Simulation summary

[r2SCAN with spin–orbit coupling + Boltzmann transport with a constant mean free path] YPt₂Si (space group Pnma, orthorhombic), r2SCAN structure, axes c < b < a (remark: not checked against measurements): transverse orbital magnetoresistance Δρ/ρ (averaged over three axes, with field times mean free path at 100 T nm) = 1.9 %, transverse orbital magnetoresistance Δρ/ρ (averaged over three axes, with field times mean free path at 1000 T nm) = 60 %, longitudinal orbital magnetoresistance Δρ/ρ (averaged over three axes, with field times mean free path at 100 T nm) = 0.71 %, longitudinal orbital magnetoresistance Δρ/ρ (averaged over three axes, with field times mean free path at 1000 T nm) = 18 %
[transition-state theory on ωB97M-V//r2SCAN+rVV10] non-crystalline SiO₂ with 4.1 surface OH groups per square nanometer, tricarbonyl(cycloheptatriene)molybdenum adsorbed on a full inhibitor layer of butylphosphonic acid (bound by BuPO3H2 + OH* → PC4H10O3* + H2O; 3.4 per nm²), 1.45 nm² cell (remark: not checked against measurements; one patch of a glass that a learned potential made; the slab has a lower form; with estimated vibrations): Arrhenius activation energy of molecular desorption (250 °C) = 0.60 eV, log10 of the rate constant of molecular desorption in s⁻¹ (150 °C) = 10.8, log10 of the rate constant of molecular desorption in s⁻¹ (250 °C) = 12.2, log10 of the rate constant of molecular desorption in s⁻¹ (350 °C) = 13.1
[r2SCAN] a-InGaZnO₄ (cooling rate 3 K/ps), Zn atom (bonded to 5 O; 2.83 Å from the defect) at an O vacancy (charge +2; the missing O was bonded to 1 In, 1 Ga and 1 Zn; nearest metals Zn at 2.3 Å, Zn at 2.8 Å, Ga at 3.0 Å, Ga at 3.0 Å and In at 3.2 Å) (remark: not checked against measurements; a learned potential made the glass; without the cell's charged background, about 0.2 eV higher per unit of positive charge; with the core hole its sign may differ): initial-state Zn 1s binding-energy shift (relative to its element's mean in the defect-free film) = 0.21 eV, initial-state Zn 1s binding-energy shift (relative to the same atom without the defect) = 0.03 eV
[HSE06 ΔSCF] SiO₂/Si₃N₄ interface model 2, Si atom (bonded to 1 O at 1.60 Å and 3 N at 1.71 to 1.76 Å; 1.1 Å into the amorphous Si3N4 from the interface) in a stack (remark: atoms' shifts narrowly missed their lab check; one small model of the interface; the frozen core made Si's shifts 12% too large in test molecules): core-level Si 2p binding-energy shift (relative to the mean line inside the amorphous Si3N4) = 0.23 eV
[RPBE ΔSCF on r2SCAN+rVV10 geometries] Ru(0001) slab with an ordered (2×2) overlayer of O adatoms in threefold hcp positions (¼ monolayer), C atom (bonded to 2 H and 2 C; one of 2 alike) of intact adsorbed (benzene)(1,3-cyclohexadiene)ruthenium, coverage 0.99 per nm² (remark: its lab check passed, but had no case like this; the hole is probably overscreened in this small cell): core-level C 1s binding energy (from the Fermi level, calibrated to one measured line) = 284.38 eV
[LDA] rutile cell of 16 TiO₂ formula units with 2 Ti replaced with Al and 1 O atom removed, lowest arrangement found, (110) film at +1% biaxial strain, space group Cm, the ideal rutile cell's axes a ≤ b (remark: not checked against measurements; the rutile cell can't hold a distortion that may lower it; for one orientation of the dopants; undoped rutile TiO2 comes out much too soft; includes local shifts around the defects): mean polar displacement of Ti along a = 0.035 Å, mean polar displacement of Ti along b = 0.035 Å, mean polar displacement of Ti along c = 0.034 Å
[r2SCAN-D4/SMD//B3LYP-D4] cleavage of the Si–F bond in the SiH₂(SiH₃)–F cluster model of halogen-etched silicon by OH⁻ in aqueous solution, 3 further explicit waters, etchant at 1 mol/L, associative path (remark: this method missed its lab check; rough, as its top isn't a saddle): Gibbs energy barrier at 25 °C (largest rise from the reactants or any minimum reached first) = 32.9 kJ/mol, log10 of the Eyring rate per bond in s⁻¹ (25 °C, 1 mol/L of etchant) = 7.0
[r2SCAN+rVV10] otherwise Cl-covered Si(001)-2×1 with rebonded SB steps, reaction Cl* + H* → HCl(g) (recombinative desorption) at two neighbouring rebonded atoms at a step's foot (Si-Cl and Si-H), 4.73 nm² cell: zero-point correction to the reaction energy (to the separated products) = -0.08 eV
[B2GP-PLYP-D3(BJ)//ωB97X-D3(BJ)] dissociative electron attachment to gas-phase SiO₂ yielding O⁻ and SiO (remark: not checked against measurements): thermochemical threshold energy at 0 K = 2.99 eV
[RPBE on r2SCAN+rVV10 geometries] one Ir atom on suspended single-layer 1H-WSe₂ with a vacancy cluster of one W plus its six nearest-neighbour Se atoms (remark: the same calculation in r2SCAN+rVV10 missed its lab check; the empty opening is metastable): binding energy (at its deepest site, against the free atom, positive if bound) = 7.34 eV, energy relative to an adatom on the pristine sheet (at its deepest site) = -5.49 eV
[HSE06 (relaxed in HSE06)] O-site N in amorphous In-Zn mixed oxide ([In]:[Zn] = 2:1), at an O site originally bonded to Zn at 2.09 Å, In at 2.15 Å, In at 2.17 Å, In at 2.21 Å (remark: a learned potential made the glass; not checked against measurements, and a related check on crystals missed; one site in one model; the glass itself moved as HSE06 relaxed it): transition level below conduction band (+1/0) = 0.07 eV, transition level below conduction band (0/-1) = 0.39 eV, transition level above valence band (+1/-1) = 1.71 eV, transition level above valence band (+1/0) = 1.87 eV, transition level above valence band (0/-1) = 1.56 eV
[rev-vdW-DF2] vaporization of solid CdI₂ to CdI₂(g), layered structure, space group P-3m1, 1 formula unit per primitive cell (remark: this method missed its lab check on differences between like compounds): change in zero-point energy on sublimation = -1.0 kJ/mol
[HSE06] c-BAs, As vacancy (V(As)), in its lowest form at each charge (remark: the same atoms are lower as another defect; the spin is unsure; not checked against measurements): relaxation volume (charge -1, Fermi level at the valence band top) = -2.4 Å³, relaxation volume (charge -1, Fermi level at the conduction band bottom) = -1.3 Å³, slope of the formation energy with tensile biaxial strain in the (001) plane (charge -1, Fermi level at the valence band top, minimum over orientations) = -12 meV/%, slope of the formation energy with tensile biaxial strain in the (001) plane (charge -1, Fermi level at the valence band top, maximum over orientations) = 56 meV/%, slope of the formation energy with tensile strain under uniaxial stress along [110] (charge -1, Fermi level at the valence band top, minimum over orientations) = -6 meV/%, slope of the formation energy with tensile strain under uniaxial stress along [110] (charge -1, Fermi level at the valence band top, maximum over orientations) = 28 meV/%
[rev-vdW-DF2] O substituting for one Rh atom in the first layer of the Rh(111) surface, O relaxes off the site: height of O above the clean surface's top atoms = 1.13 Å, displacement of O from the lattice site = 2.02 Å, distance from O to the nearest Rh = 1.89 Å, Bader charge of O = -0.69 e, largest displacement of a host atom = 0.08 Å
[HSE06] O vacancy with 2 La in place of 2 Hf beside it near the interface of monoclinic HfO2(001) on amorphous SiO2, 0.7 Å into the monoclinic HfO2 from interface 1 (remark: one site in one model; a hybrid's energy for a metal is a doubtful reference; not checked against measurements): passivation reaction energy (negative if exothermic) exchanging atoms with double hcp La and hcp Hf (Fermi level at mid-gap of monoclinic HfO2) = -0.05 eV
[harmonic transition-state theory on r2SCAN+rVV10//rev-vdW-DF2] the reaction AlCl3* → AlCl2* + Cl* on W(110) (remark: the same calculation in rev-vdW-DF2 missed its lab check on barriers; a pose with a barely broken bond is lower; it probably has a faster way to split): log10 of the backward rate constant in s⁻¹ (300 °C, per site at unit coverages) = 9.7
[optB86b-vdW on r2SCAN geometries] TiSi₂ (space group Fddd, orthorhombic), W diffusing by the vacancy mechanism, on Ti's site, paired with a vacancy of Ti, axes a < b < c (remark: not checked against measurements; activation energies built on it missed their lab check): migration barrier (in all three dimensions) = 5.27 eV, top of the highest hop in which the guest moves (above the lowest guest-vacancy pair) = 5.27 eV
[BEEF-vdW on rescaled rev-vdW-DF2 geometries] atomic Si on the ferromagnetic Co(0001) surface, 2.1 Si atoms/nm², most stable site (remark: the same calculation in rev-vdW-DF2 missed its lab check on pure metals): adsorption energy (Si taken from solid Si, negative if exothermic) = -0.15 eV
[r2SCAN+rVV10] adsorbate-free Si₀.₇₅Ge₀.₂₅(001)-(2×1) with its in-plane lattice constrained to that of Si (−1.0%), reaction BH3(g) → BH2* + H* (dissociative adsorption) at the two atoms of one dimer (bare Si and bare Si), 2.36 nm² cell (remark: one random arrangement of the alloy): B-Si distance at the transition state (a bond that the reaction forms) = 1.97 Å, H-Si distance at the transition state (a bond that the reaction forms) = 1.52 Å, B-H distance at the transition state (a bond that the reaction breaks) = 1.95 Å, lower bound on the transition state's imaginary frequency = 270 cm-1
[r2SCAN ΔSCF] β-Si₃N₄, Si interstitial (Siᵢ), charge -2, atom: Si with 2 N at 2.21 to 2.54 Å and 4 Si at 2.37 to 2.61 Å, part of the defect (remark: such values missed their lab check; the frozen core may make Si's shifts 10 to 20% too large): core-level Si 2p binding-energy shift (relative to the perfect crystal) = -5.44 eV, initial-state part of the Si 2p shift (relative to the perfect crystal) = -4.58 eV, final-state (screening) part of the Si 2p shift (relative to the perfect crystal) = -0.86 eV
[r2SCAN] Si_2O≡Si dangling bond near the interface in Si(001)/SiO₂/Hf₀.₅Zr₀.₅O₂, 0.6 Å into the Si from interface 1, the upper (001) face of Si against SiO2 (remark: one site in one model; one charge is only metastable; the same calculation in HSE06 failed its lab check): transition level above valence band of Si (0/-1) = 1.07 eV
[r2SCAN] cubic ReO₃, r2SCAN structure: ballistic conductance per area (across the (001) plane) = 0.495 ×10¹⁵ S/m², ballistic conductance per area (across the (110) plane) = 0.588 ×10¹⁵ S/m², ballistic conductance per area (across the (111) plane) = 0.618 ×10¹⁵ S/m²
[transition-state theory with Eckart tunneling on CCSD(T)//ωB97X-D3(BJ)] gas-phase proton-transfer reaction AlF₃ + H₂O₂ → Al(OOH)F₂ + HF (remark: the same calculation in ωB97M-V missed its lab check on rates; overstated, as the saddle lies below the reactants; the pair may be trapped as a complex): log10 of the rate constant in cm³ molecule⁻¹ s⁻¹ (100 °C, high-pressure limit) = -13.5, log10 of the rate constant in cm³ molecule⁻¹ s⁻¹ (200 °C, high-pressure limit) = -13.4, log10 of the rate constant in cm³ molecule⁻¹ s⁻¹ (300 °C, high-pressure limit) = -13.3, log10 of the rate constant in cm³ molecule⁻¹ s⁻¹ (400 °C, high-pressure limit) = -13.2
[rev-vdW-DF2] gaseous Al2(C4H7O2)2(Et)4 (C4H7O2 has SMILES CC(=O)C(C)[O-]), from the crystal with space group P-1, 2 formula units per primitive cell, an ordered model of a disordered crystal: dipole moment = 0.52 D, mean Al-O bond length = 1.997 Å, mean Al-C bond length = 1.993 Å